TaMo (Cmmm), (100) surface, slab thickness = 8.0 Å by PBE => E_vac − EF 3.8 eV
Fe3Ga, (111)-oriented film, roughly 8 Å in thickness, outermost Fe sites occupied by Mn by PBE => E_vac − EF 4.4 eV
HfTiN (Pmn21), (100) surface, 7.9 Å film by PBE+rVV10L => E_vac − EF 3.3 eV
La2Ni2Ga3Al (Cmmm), (100) surface, 4.2 Å film by PBE => E_vac − EF 3.4 eV
C54 TiSi2 (Fddd), (001) surface, 6.4 Å film by PBEsol => E_vac − EF 3.7 eV; vs experiment: TiSi2 (Fddd): work function = 4 eV (approximate mid-value of reported values)
NaCl-type LaSe, (110) surface, slab thickness = 8.5 Å by r2SCAN => E_vac − EF 2.4 eV
FeCo, (110) film, about 10 Å thick, with Ti for the outermost Co by PBEsol (remark: doubtful) => E_vac − EF 4.5 eV
CrSi (P213), (001) surface, slab thickness = 9.1 Å by PBEsol (remark: doubtful) => E_vac − EF 4.4 eV; vs experiment: CrSi (P213): work function = 3.47 eV (298 K)
SrPd2As2 (P4/nmm), (100) surface, slab thickness = 4.5 Å by WC => E_vac − EF 3.8 eV
NiPt (P-6m2), (11-20) surface, slab thickness = 6.7 Å by vdW-DF-cx => E_vac − EF 4.9 eV
δ′-NbN (P63/mmc), (10-10) surface, 10.3 Å film by PBEsol => E_vac − EF 3.8 eV; vs experiment: NbN (phase not stated): work function = 3.92 eV
Ru (Fm-3m), (111) surface, 13.2 Å film by r2SCAN => E_vac − EF 5.0 eV; vs experiment: Ru (hexagonal close packed, P63/mmc): work function = 4.71 eV
CrB-type CaSi (Cmcm), (001) surface, 3.9 Å film by PBE => E_vac − EF 2.4 eV
ordered NbAs0.5P0.5 (Pc), (010) surface, slab thickness = 4.8 Å by PBEsol => E_vac − EF 4.8 eV
Au, (111)-oriented film, roughly 13 Å in thickness, outermost Au sites occupied by W by r2SCAN (remark: doubtful) => E_vac − EF 5.3 eV
TiWGe2Si2 (C2), (100) surface, slab thickness = 8.3 Å by PBEsol => E_vac − EF 4.5 eV
FeNiB (Fmmm), (110) surface, slab thickness = 7.1 Å by r2SCAN (remark: doubtful) => E_vac − EF 4.4 eV
AuCuIn2 (P-3m1), (10-10) surface, 14.6 Å film by AM05 => E_vac − EF 3.7 eV
GeNiSi (F-43m), (110) surface, slab thickness = 9.8 Å by PBE => E_vac − EF 4.5 eV
rocksalt CdSe, (110) surface, slab thickness = 9.9 Å by LDA => E_vac − EF 5.1 eV
RuNiAl2 (P4/mmm), (110) surface, slab thickness = 4.2 Å by r2SCAN => E_vac − EF 4.8 eV
Co2Ag2Al3 (Cm), (010) surface, slab thickness = 5.7 Å by SCAN => E_vac − EF 4.2 eV
Ni3Al4 (C2/m), (001) surface, 13.5 Å film by AM05 => E_vac − EF 4.2 eV
Nb2W2Mo (C2/m), (100) surface, 6.6 Å film by PBE => E_vac − EF 4.3 eV
MoPt2-type VPt2, (001) surface, slab thickness = 8.4 Å by r2SCAN => E_vac − EF 5.2 eV
β-tin Si (I41/amd), (001) surface, 12.4 Å film by RPBE => E_vac − EF 4.5 eV; vs experiment: Si (Fd-3m): work function = 4.85 eV (single crystal, (001) face, 2x1 reconstructed clean surface)
PbGe2C (P-6m2), (11-20) surface, 5.9 Å film by LDA => E_vac − EF 4.2 eV
NbMn (R-3m), (10-10) surface, 3.4 Å film by PBE (remark: doubtful) => E_vac − EF 4.3 eV
trigonal Te (P3121), (0001) surface, slab thickness = 9.9 Å by PBE+D3(BJ) => E_vac − EF 4.5 eV; vs experiment: Te (P3121): work function = 4.73 eV (thermal work function)
Sc2AlAs3 (Immm), (001) surface, 17.2 Å film by LDA => E_vac − EF 4.2 eV
Rh2Co4Ni (Imm2), (100) surface, slab thickness = 6.5 Å by PBE => E_vac − EF 4.5 eV
NbRu2Al (P4/mmm), (110) surface, slab thickness = 8.7 Å by LDA => E_vac − EF 4.8 eV